Q: What does r²SCAN give for O vacancy in the vicinity of the a-InGaZnO₄/a-Al₂O₃ interface (distance to interface 2 = 6.6 Å, in a-InGaZnO₄, nearest neighbors 2 × Ga, 1 × In, 1 × Zn) (remark: one site in one model; shallow levels aren't counted; a lower structure may be missing)?
A: The thermodynamically stable charge state for all Fermi levels in the gap of amorphous InGaZnO₄ is 2 e.

Q: What does HSE06 on r2SCAN geometries give for gallium(III) oxide (C2/m) (isostructural with β-Ga2O3, b < c < a setting, β = 104°, [100] compressive loading, remaining stresses relaxed to zero) (remark: not checked against measurements)?
A: The ideal compressive strength (estimated at the r2SCAN peak strain) is 10.7 GPa.

Task: estimate the rev-vdW-DF2 result for the band of the bend of OH bonded to three Al (the lower in wavenumber of 2 such; 7 modes per cell) on hydroxylated α-Al₂O₃(0001) with terminal and bridging OH densities of 5.1 and 5.1 nm⁻² (in-plane cell area of 1.4 nm²) (remark: not checked against measurements).
Answer: IR band intensity per simulation cell (electric field along the surface normal) 4.1 km/mol

Q: What does r2SCAN on r2SCAN+rVV10 geometries give for one Ar atom in normal-density SiO₂ continuous random network generated by bond switching (lowest-energy site in one cell, centered 2.89 Å from the nearest atom of the pristine glass, shortest contact Ar–O 2.98 Å) (remark: not checked against measurements; the glass is a bond-switching model)?
A: The dissolution energy (referenced to the free gas, negative if favorable) is 0.03 eV.

Q: What does r²SCAN give for an O atom (bonded to 4 Ga; 3.47 Å from the defect) at an O vacancy holding two H (charge +2; as one H on metal and a hydroxyl; the missing O was bonded to 3 Ga; nearest metals Ga at 1.8 Å, Ga at 2.4 Å, Ga at 2.8 Å, Ga at 2.9 Å and Ga at 3.1 Å) in a-In–Ga–Zn–O with cation ratio In:Ga:Zn = 1:4:1 (remark: not checked against measurements; a learned potential made the glass; without the cell's charged background, about 0.2 eV higher per unit of positive charge; with the core hole its sign may differ)?
A: The O 1s binding energy shift without final-state effects, relative to the O average in the defect-free film is -0.21 eV and the initial-state O 1s core-level binding energy shift relative to the same atom in the defect-free structure is 0.14 eV.

Q: What does RPBE ΔSCF on r2SCAN+rVV10 geometries give for a C atom (bonded to 3 H and N; one of 2 alike) of intact adsorbed 1,3-dimethylimidazol-2-ylidene on bare Ru(0001) slab (surface coverage 0.99 nm⁻²) (remark: not checked against measurements)?
A: The core-level C 1s binding-energy shift (relative to C bonded to 3 H and N in gaseous IMe, after adding the adsorbate-free surface's work function) is -0.88 eV.

Q: What does transition-state theory on optB88-vdW//r2SCAN+rVV10 give for the reaction MoO2Cl2 → MoO2Cl* + Cl* on pristine amorphous HfO₂ (1.19 nm² surface unit cell, gas-phase pressure of 10 Pa) (remark: r2SCAN+rVV10 missed its lab check on sticking probabilities; no saddle was found; one patch of a glass that a learned potential made; the path is probably at a poor site; the product can fall back, so it assumes a further step that takes 1 s)?
A: The log10 of the site-normalized net reaction rate in s⁻¹ at 150 °C, with competing channels neglected is -2.2, the log10 of the site-normalized net reaction rate in s⁻¹ at 250 °C, with competing channels neglected is -1.7, the log10 of the site-normalized net reaction rate in s⁻¹ at 350 °C, with competing channels neglected is -1.3 and the log10 of the site-normalized net reaction rate in s⁻¹ at 450 °C, with competing channels neglected is -1.0.

Task: estimate the ωB97M-V/SMD//B3LYP-D4 result for the H₂PO₄⁻-assisted reaction Si(OH)₃-OSi(OH)₃ + H2O (aq, Si-O cleavage, SiO₂ cluster model) (associative pathway, 3 additional explicit waters, etchant concentration 1 mol/L) (remark: this method missed its lab check).
Answer: effective activation Gibbs energy at 25 °C (maximum rise above the lowest preceding minimum, reactants included) 66.7 kJ/mol, per-bond log10 TST rate (rate in s⁻¹) for 1 M etchant at T = 25 °C 1.1 and log_10 of the second-order transition-state theory rate constant per bond in M⁻¹ s⁻¹ (25 °C, dilute limit) 3.7